Calculated properties

compound  theory  remark  result
the reaction C2H6* → 2 CH3* on Rh(211)  harmonic transition-state theory on RPBE//rev-vdW-DF2  the reactant is unbound in this method, so this means little  log10 of the forward rate constant in s⁻¹ at 200 °C -4.5; log10 of the forward rate constant in s⁻¹ at 300 °C -1.6; log10 of the forward rate constant in s⁻¹ at 400 °C 0.5
reaction Mo(CH3C(CH2)(CH3)N)((CH3)3CN)* → Mo((CH3)3CN)* + CH3C(CH2)(CH3)N* on Si-terminated tetragonal MoSi2(112)  harmonic transition-state theory on rev-vdW-DF2  this method missed its lab check on barriers; a much lower path may exist; no saddle, and the path may rise further  log10 of the forward rate constant in s⁻¹ at 200 °C 1.0; log10 of the forward rate constant in s⁻¹ at 300 °C 3.0; log10 of the forward rate constant in s⁻¹ at 400 °C 4.4
the reaction WH2(Cp)* → WH(Cp)* + H* on W(110)  harmonic transition-state theory on optB88-vdW//rev-vdW-DF2  the same calculation in rev-vdW-DF2 missed its lab check on barriers  log10 of the forward rate constant in s⁻¹ at 200 °C 11.0; log10 of the forward rate constant in s⁻¹ at 300 °C 11.4; log10 of the forward rate constant in s⁻¹ at 400 °C 11.6; log10 of the reverse rate coefficient in s⁻¹ per surface site at 300 °C, for unit coverages of the reacting species 10.2
reaction IrCp(CO)* → Ir(CO)* + (Cp)* on Ir(111)  harmonic transition-state theory on RPBE//rev-vdW-DF2  -  log10 of the forward rate constant in s⁻¹ at 200 °C 1.5; log10 of the forward rate constant in s⁻¹ at 300 °C 3.2; log10 of the forward rate constant in s⁻¹ at 400 °C 4.5; log10 of the reverse rate coefficient in s⁻¹ per surface site at 300 °C, for unit coverages of the reacting species 7.7
reaction IrCp(CO)2* → Ir(CO)2* + (Cp)* on Si-terminated IrSi(011) (axes b < a < c)  harmonic transition-state theory on r2SCAN+rVV10//rev-vdW-DF2  the same calculation in rev-vdW-DF2 missed its lab check on barriers  log10 of the forward rate constant in s⁻¹ at 200 °C 12.2; log10 of the forward rate constant in s⁻¹ at 300 °C 12.4; log10 of the forward rate constant in s⁻¹ at 400 °C 12.6; log10 of the reverse rate coefficient in s⁻¹ per surface site at 300 °C, for unit coverages of the reacting species 2.6; common logarithm of the reaction probability per molecule striking the surface from the gas at 300 °C 0.0
CNH* → CN* + H* on Co(0001)  harmonic transition-state theory on optB88-vdW//rev-vdW-DF2  the same calculation in rev-vdW-DF2 missed its lab check on barriers  log10 of the forward rate constant in s⁻¹ at 200 °C 5.4; log10 of the forward rate constant in s⁻¹ at 300 °C 6.7; log10 of the forward rate constant in s⁻¹ at 400 °C 7.6; log10 of the reverse rate coefficient in s⁻¹ per surface site at 300 °C, for unit coverages of the reacting species 3.8
reaction Mo((CH3)3CN)2(N(CH3)2)2(NH2)* → Mo((CH3)3CN)2(HN(CH3)2)(N(CH3)2)(NH)* on Mo/N-terminated β-Mo2N(001)  harmonic transition-state theory on RPBE//rev-vdW-DF2  the program warned about an electronic state; a much lower path may exist  log10 of the forward rate constant in s⁻¹ at 200 °C 0.9; log10 of the forward rate constant in s⁻¹ at 300 °C 3.3; log10 of the forward rate constant in s⁻¹ at 400 °C 5.0; log10 of the reverse rate constant in s⁻¹ at 300 °C 3.7
the reaction CH2C(C)C* → CH2CC* + C* on Ru(0001)  harmonic transition-state theory on optB88-vdW//rev-vdW-DF2  the same calculation in rev-vdW-DF2 missed its lab check on barriers  log10 of the forward rate constant in s⁻¹ at 200 °C 9.2; log10 of the forward rate constant in s⁻¹ at 300 °C 10.0; log10 of the forward rate constant in s⁻¹ at 400 °C 10.5; log10 of the reverse rate coefficient in s⁻¹ per surface site at 300 °C, for unit coverages of the reacting species 3.1
the reaction Cu(CH3C(O)CHC(CH2)O)* → Cu* + CH3C(O)CHC(CH2)O* on Al-terminated θ-CuAl2(001)  harmonic transition-state theory on r2SCAN+rVV10//rev-vdW-DF2  the same calculation in rev-vdW-DF2 missed its lab check on barriers  log10 of the forward rate constant in s⁻¹ at 200 °C 9.5; log10 of the forward rate constant in s⁻¹ at 300 °C 10.1; log10 of the forward rate constant in s⁻¹ at 400 °C 10.5
reaction Ni(CH2CHCH)(Cp)* → Ni(Cp)* + CH2CHCH* on Ni/Si-terminated NiSi(111)  harmonic transition-state theory on r2SCAN+rVV10//rev-vdW-DF2  the same calculation in rev-vdW-DF2 missed its lab check on barriers  log10 of the forward rate constant in s⁻¹ at 200 °C 7.1; log10 of the forward rate constant in s⁻¹ at 300 °C 8.1; log10 of the forward rate constant in s⁻¹ at 400 °C 8.8; log10 of the reverse rate coefficient in s⁻¹ per surface site at 300 °C, for unit coverages of the reacting species 1.1
formation of Al(CH$_{3}$)* and CH$_{3}$CH(CH$_{3}$)O* from Al(CH$_{3}$CH(CH$_{3}$)O)(CH$_{3}$)* on the Al-terminated γ-TiAl(110) slab  harmonic transition-state theory on r2SCAN+rVV10//rev-vdW-DF2  the same calculation in rev-vdW-DF2 missed its lab check on barriers; the slab's lower magnetic state isn't used  log10 of the forward rate constant in s⁻¹ at 200 °C 5.7; log10 of the forward rate constant in s⁻¹ at 300 °C 6.9; log10 of the forward rate constant in s⁻¹ at 400 °C 7.7; log10 of the reverse rate coefficient in s⁻¹ per surface site at 300 °C, for unit coverages of the reacting species 8.0
CN_ad → C$_{ad}$ + N_ad on Co/Si-terminated CoSi(100)  harmonic transition-state theory on rev-vdW-DF2  this method missed its lab check on barriers  log10 of the forward rate constant in s⁻¹ at 200 °C -10.9; log10 of the forward rate constant in s⁻¹ at 300 °C -6.8; log10 of the forward rate constant in s⁻¹ at 400 °C -3.9
Ti(NH$_{2}$)F$_{4}$*-to-Ti(HF)(NH)F$_{3}$* step over the N/Ti-terminated TiN(100) facet  harmonic transition-state theory on optB88-vdW//rev-vdW-DF2  the same calculation in rev-vdW-DF2 missed its lab check on barriers; no saddle, and the path may rise further  log10 of the forward rate constant in s⁻¹ at 200 °C -3.9; log10 of the forward rate constant in s⁻¹ at 300 °C -1.0; log10 of the forward rate constant in s⁻¹ at 400 °C 1.1; log10 of the reverse rate constant in s⁻¹ at 300 °C 12.7
PF$_{3}$(ads) → PF$_{2}$(ads) + F(ads) on Ni-terminated δ-Ni$_{2}$Si(100) (axes b < a < c)  harmonic transition-state theory on rev-vdW-DF2  this method missed its lab check on barriers  log10 of the forward rate constant in s⁻¹ at 200 °C 0.7; log10 of the forward rate constant in s⁻¹ at 300 °C 2.9; log10 of the forward rate constant in s⁻¹ at 400 °C 4.4; log10 of the reverse rate coefficient in s⁻¹ per surface site at 300 °C, for unit coverages of the reacting species 1.8; common logarithm of the reaction probability per molecule striking the surface from the gas at 300 °C -0.3
the reaction MoCp(CO)2* → Mo(CO)2* + (Cp)* on Mo(321)  harmonic transition-state theory on RPBE//rev-vdW-DF2  the saddle has no imaginary mode on a rigid slab; the barrier may be too low, as DFT didn't follow the whole path; the saddle is mainly another motion than the bond's breaking  log10 of the forward rate constant in s⁻¹ at 200 °C 10.6; log10 of the forward rate constant in s⁻¹ at 300 °C 11.0; log10 of the forward rate constant in s⁻¹ at 400 °C 11.3; log10 of the reverse rate coefficient in s⁻¹ per surface site at 300 °C, for unit coverages of the reacting species 5.0
the reaction Ti(C2H4)CpCl2* → TiCpCl2* + C2H4* on Al-terminated Al3Ti(110)  harmonic transition-state theory on r2SCAN+rVV10//rev-vdW-DF2  the same calculation in rev-vdW-DF2 missed its lab check on barriers  log10 of the forward rate constant in s⁻¹ at 200 °C 9.0; log10 of the forward rate constant in s⁻¹ at 300 °C 10.0; log10 of the forward rate constant in s⁻¹ at 400 °C 10.7
SiH$_{3}$F* → SiH$_{2}$F* + H* on the Si-terminated NiSi$_{2}$(111) surface  harmonic transition-state theory on RPBE//rev-vdW-DF2  -  log10 of the forward rate constant in s⁻¹ at 200 °C 3.3; log10 of the forward rate constant in s⁻¹ at 300 °C 4.7; log10 of the forward rate constant in s⁻¹ at 400 °C 5.8; log10 of the reverse rate coefficient in s⁻¹ per surface site at 300 °C, for unit coverages of the reacting species 0.4; common logarithm of the reaction probability per molecule striking the surface from the gas at 300 °C -11.2
reaction Ti(CH3NCH2)(N(CH3)2)* → Ti(N(CH3)2)* + CH3NCH2* on Si-terminated TiSi(210) (axes b < c < a)  harmonic transition-state theory on r2SCAN+rVV10//rev-vdW-DF2  the same calculation in rev-vdW-DF2 missed its lab check on barriers; the saddle has no imaginary mode on a rigid slab  log10 of the forward rate constant in s⁻¹ at 200 °C -2.2; log10 of the forward rate constant in s⁻¹ at 300 °C 0.4; log10 of the forward rate constant in s⁻¹ at 400 °C 2.3; log10 of the reverse rate coefficient in s⁻¹ per surface site at 300 °C, for unit coverages of the reacting species 9.7
dissociation of adsorbed Ni(CH$_{3}$C(O)CC(CH$_{3}$)O) into adsorbed Ni and adsorbed CH$_{3}$C(O)CC(CH$_{3}$)O on Al/Ni-terminated NiAl(110)  harmonic transition-state theory on RPBE//rev-vdW-DF2  no saddle was found on the path  log10 of the forward rate constant in s⁻¹ at 200 °C 9.0; log10 of the forward rate constant in s⁻¹ at 300 °C 9.8; log10 of the forward rate constant in s⁻¹ at 400 °C 10.5; log10 of the reverse rate coefficient in s⁻¹ per surface site at 300 °C, for unit coverages of the reacting species 10.3
dissociation of adsorbed AlH(CH$_{3}$)Cl into adsorbed AlH(CH$_{3}$) and Cl on the Al/Rh-terminated RhAl(110) surface  harmonic transition-state theory on optB88-vdW//rev-vdW-DF2  the same calculation in rev-vdW-DF2 missed its lab check on barriers  log10 of the forward rate constant in s⁻¹ at 200 °C 11.3; log10 of the forward rate constant in s⁻¹ at 300 °C 11.6; log10 of the forward rate constant in s⁻¹ at 400 °C 11.8; common logarithm of the reaction probability per molecule striking the surface from the gas at 300 °C 0.0
CO* -> C* + O* on Si-terminated Mo$_{5}$Si$_{3}$(110)  harmonic transition-state theory on r2SCAN+rVV10//rev-vdW-DF2  the same calculation in rev-vdW-DF2 missed its lab check on barriers; the surface itself rearranges; a much lower path may exist  log10 of the forward rate constant in s⁻¹ at 200 °C -9.9; log10 of the forward rate constant in s⁻¹ at 300 °C -6.1; log10 of the forward rate constant in s⁻¹ at 400 °C -3.5; log10 of the reverse rate coefficient in s⁻¹ per surface site at 300 °C, for unit coverages of the reacting species -7.6; common logarithm of the reaction probability per molecule striking the surface from the gas at 300 °C -7.3
splitting of surface-bound Ta(NH$_{2}$)(HF)F$_{3}$ into surface-bound Ta(NH$_{2}$)F$_{3}$ and HF on the nitrogen-terminated (10$\bar{1}$1) face of the epsilon phase of TaN  harmonic transition-state theory on RPBE//rev-vdW-DF2  freeing the products takes more than this barrier; a reactant or product has no intact minimum  log10 of the forward rate constant in s⁻¹ at 200 °C 13.0; log10 of the forward rate constant in s⁻¹ at 300 °C 13.1; log10 of the forward rate constant in s⁻¹ at 400 °C 13.0
the reaction Al(N(CH3)2)2(Cp)* → Al(N(CH3)2)(Cp)* + N(CH3)2* on Al/Sc-terminated Al3Sc(111)  harmonic transition-state theory on rev-vdW-DF2  this method missed its lab check on barriers  log10 of the forward rate constant in s⁻¹ at 200 °C 7.5; log10 of the forward rate constant in s⁻¹ at 300 °C 8.6; log10 of the forward rate constant in s⁻¹ at 400 °C 9.3; log10 of the reverse rate coefficient in s⁻¹ per surface site at 300 °C, for unit coverages of the reacting species 6.1; common logarithm of the reaction probability per molecule striking the surface from the gas at 300 °C 0.0
scission of surface-bound CCHNCC into surface-bound CCHNC and a carbon adatom on Ni(111)  harmonic transition-state theory on optB88-vdW//rev-vdW-DF2  the same calculation in rev-vdW-DF2 missed its lab check on barriers  log10 of the forward rate constant in s⁻¹ at 200 °C -1.6; log10 of the forward rate constant in s⁻¹ at 300 °C 0.9; log10 of the forward rate constant in s⁻¹ at 400 °C 2.7; log10 of the reverse rate coefficient in s⁻¹ per surface site at 300 °C, for unit coverages of the reacting species 4.1